RPBE on r²SCAN+rVV10 geometries gives single Co atom on freestanding 1H-WSe2 monolayer with two adjacent Se column vacancies (four Se atoms missing) (remark: not checked against measurements; assumes that the spin changes freely; leaving the opening costs more) an out-of-plane migration barrier through the layer from the landing site of 0.76 eV. PBE0-D3(BJ) on a saddle from the learned potential OrbMol-v2 gives the gas-phase ligand exchange Ir(C2H4)2Cp + Al(CH3)3 → Ir(C2H4)2(CH3) + Al(CH3)2Cp (remark: not checked against measurements; DFT didn't confirm this saddle) an electronic energy of the transition structure in step 1 of the 2-step singlet mechanism referenced to the isolated reactants of 130.0 kJ/mol. r²SCAN+rVV10 gives a surface Si atom (bonded to 4 Ni and Si, and to S of the adsorbate; level with the adsorbate-free surface's top heavy atom) beside intact adsorbed SOCl2 on pristine NiSi(010) in the Pnma setting with b as the smallest lattice parameter (at a coverage of 0.89/nm²) (remark: the thin slab distorts; the surface is metastable, as it has a lower form; at best metastable, as a reacted form is lower) a shortest Si-Ni bond distance of 2.30 Å, a d_max(Si–Ni) of 2.39 Å, a r(Si-Si) of 2.52 Å and a bond length between surface Si and adsorbate S of 2.52 Å. ωB97M-V//ωB97X-D3(BJ) predicts that the electron-impact fragmentation of CFClBr2 gas into the cation CClBr2⁺ and the atomic anion F⁻ (remark: not checked against measurements) has a thermodynamic threshold energy at 0 K of 9.01 eV.